Calculated properties

Calculations on a N-on-O substitution in (COS)(CO$_{2}$)$_{5}$ [Pc] with the study of a defect (r2SCAN+rVV10, along one configuration coordinate) yield a room-temperature width of the acceptor's emission band of 0.63 eV and a defect's Huang-Rhys factor of 3.0.

With DFT (r2SCAN), we obtain for VSbO5 [P-1] a density of 4.18 g/cm³, an energy above competing phases of -35 meV/atom and a cohesive energy of 5.04 eV/atom.

Calculations on Zr$_{2}$Ge$_{2}$PS [P4/nmm] with DFT (r2SCAN) yield a calculated band gap of 0.00 eV.

Calculations on VSiO(PO$_{4}$)$_{2}$ [P$\bar{1}$] with DFT (r2SCAN) yield a formation energy of -2.52 eV/atom.

Calculations on the (001) surface of TbLu3Fe4Si8 [Pm] (no spin) with DFT (r2SCAN) yield a surface energy of 1.64 J/m2.

Calculations on MgHf$_{2}$N$_{3}$F [R$\bar{3}$m] with r2SCAN+rVV10 yield a magnetic moment of 0.00 μB/atom.

With DFT (r2SCAN), we obtain for Zn$_{2}$Al$_{2}$Se$_{5}$ [P2$_{1}$] a volume of 24.1 Å³/atom.

With DFT (PBEsol), we obtain for the (010) surface of HfSi [Cmcm] a surface energy of 2.00 J/m2.

With DFT (r2SCAN), we obtain for an interstitial N atom in LiSc$_{4}$Al$_{3}$ [P4/mmm] (remark: in a cell of 16 atoms) a binding energy of one added N atom of 3.63 eV and a volume that one added N atom takes up of 2.2 Å³.

With DFT (r2SCAN), we obtain for the (012) surface of ReC12As3N12F32 [P1] a surface energy of 0.04 J/m2.

With DFT (r2SCAN), we obtain for K$_{2}$Pb$_{2}$Ti$_{2}$O$_{7}$ [P$\bar{3}$] a calculated band gap of 3.55 eV.

Calculations on YCo2Si2 [I4/mmm] with DFT (r2SCAN) yield a density of 6.06 g/cm³, an energy above competing phases of -97 meV/atom, a cohesive energy of 5.33 eV/atom and a states at Fermi level of 0.43 per eV per atom.

Calculations on a Sn-on-Sb substitution in MgSb$_{2}$S$_{4}$ [C2/m] with r2SCAN+rVV10, against HSE06's band edges yield a defect's acceptor level, above the valence-band top of 0.79 eV and a defect's deepest level, from the nearer band edge of 0.79 eV.

With DFT (r2SCAN), we obtain for Nb$_{3}$Cu$_{2}$Bi$_{2}$ [I4/mmm] a density of 9.35 g/cm³, an energy above competing phases of 124 meV/atom, a cohesive energy of 4.45 eV/atom and a states at Fermi level of 0.56 per eV per atom.

With derived from HSE06, and from the study of doping limits (r2SCAN+rVV10, against HSE06's band edges), we obtain for SrCaCuH$_{5}$ [Ama2] a span between the two doping limits of 1.53 eV.

Calculations on Nb$_{2}$O$_{5}$ [P6$_{4}$] with hybrid DFT (HSE06) yield a calculated band gap of 3.47 eV. Measurements on Nb2O5 (phase not stated) find a band gap of 3.4 eV (n-type).

With hybrid DFT (HSE06), we obtain for Li4Mg3Zn9In4S20 [P1] a calculated band gap of 3.10 eV.

With DFT (r2SCAN), we obtain for La$_{15}$Pt$_{44}$B$_{16}$ [P4/mmm] a shear modulus of 55 GPa and a Young's modulus of 148 GPa.

Calculations on Na$_{2}$LiBa$_{4}$AgTe$_{4}$F$_{4}$ [P222] with hybrid DFT (HSE06) yield a calculated least direct gap of 3.27 eV and a calculated band gap with spin-orbit coupling of 3.03 eV.

With DFT (r2SCAN), we obtain for K$_{2}$PdS [Cmcm] a formation energy of -0.89 eV/atom.

Calculations on Zr2FeH5 [P4/ncc] with DFT (r2SCAN) yield a magnetic moment of 0.00 μB/atom.

With DFT (r2SCAN), we obtain for a Cs$_{2}$BaCaH$_{6}$(331) slab [Fm$\bar{3}$m] a surface energy of 0.44 J/m2.

Calculations on a Ni$_{2}$Pt$_{7}$(019) slab [Immm] with RPBE yield an adsorption energy of H by RPBE of -0.41 eV, an adsorption energy of S by RPBE of -1.60 eV and an adsorption energy of H less that of S by RPBE of 1.19 eV.

With DFT (r2SCAN), we obtain for KFe$_{12}$As$_{6}$ [P$\bar{3}$1m] a density of 6.59 g/cm³, an energy above competing phases of 39 meV/atom, a cohesive energy of 4.01 eV/atom and a states at Fermi level of 0.49 per eV per atom.

Calculations on Cu$_{2}$RhGeSe$_{4}$ [I$\bar{4}$2m] with hybrid DFT (HSE06) yield a calculated least direct gap of 0.74 eV, a density of 5.80 g/cm³ and an energy above competing phases of 173 meV/atom.

With DFT (r2SCAN), we obtain for Ag2Se [P212121] a bulk modulus of 65 GPa.

Calculations on a CuTaO$_{3}$(10$\bar{1}$0) slab [R$\bar{3}$c] with r2SCAN+rVV10 yield an ionization potential of 4.88 eV.

With HSE06 with spin-orbit coupling, we obtain for InSe [P$\bar{3}$m1] a calculated band gap of 0.96 eV. When InSe (phase not stated) is measured, the band gap is 1.26 eV (bulk).

Calculations on a Li$_{2}$CuO$_{2}$(101) slab [Immm] with r2SCAN+U yield an ionization potential of 3.66 eV.

Calculations on stibioclaudetite (SbAsO$_{3}$) with the RPA on parting layers (on PBEsol's orbitals, with r2SCAN+D4's spacing and relaxation) yield an exfoliation energy by the RPA of 17.3 meV/Å².

With RPBE, we obtain for IrPd$_{2}$Sb$_{3}$ [Pnma] (slab: large) (remark: +0.00 eV on another face) an adsorption energy of S by RPBE of -0.26 eV.

Calculations on SrO [P6$_{3}$/mmc] with DFT (r2SCAN) yield a calculated band gap of 3.72 eV. In the lab, SrO (Fm-3m) shows a band gap of 5.8 eV.